Simulation summary

With HSE06, we obtain for the (11-20) surface of SrCuBi (P63/mmc) (6.9 Å film) (remark: doubtful: it includes the strain energy of another functional's geometry) a specific surface energy of 0.74 J m⁻².
With HISS+SOC, we obtain for the (100) surface of AgAlO2 (Pna21) (8.0 Å film) an E<sub>vac</sub> − E<sub>CBM</sub> of 3.71 eV.
Calculations on Ga substituting for Au (site 1 of 3) in Mg4YAu5 (P4/mmm) (1 in 20) with AM05 (remark: doubtful: it includes the strain energy of another functional's geometry) yield a substitution energy of 0.77 eV.
Calculations on the (101) surface plane of tetragonal CaTi<sub>2</sub>Ir<sub>3</sub> (P4/mmm, tetragonal) (8.7 Å thin film) with mBEEF yield an electronic DOS in a window of about ±0.2 eV centered on the Fermi energy of 0.554 states/eV per atom.
With WC, we obtain for a neutral Y vacancy (V<sub>Y</sub>) (8-fold site) in trigonal Y<sub>3</sub>PtZn<sub>2</sub> (P-3m1, trigonal) (periodic cell with 36 atoms) an electronic DOS in a window of about ±0.4 eV centered on the Fermi energy of 0.655 states/eV per atom.
With r2SCAN, we obtain for vacancy-ordered double perovskite Cs<sub>2</sub>TeI<sub>6</sub> a length of lattice vector a of 11.90 angstrom. Measurements on it find a = 11.72 Å (cubic).
Calculations on BeAg2SiTe4 (No. 82) with PBEsol yield a formation energy per atom of -0.11 eV/atom.
Calculations on tetragonal YNbO<sub>4</sub> (I4<sub>1</sub>/a, tetragonal) with HSE12 yield a computed bandgap of 6.06 eV. When YNbO4 (C2/c) is measured, the optical gap is 4.3 eV (luminescence excitation spectrum).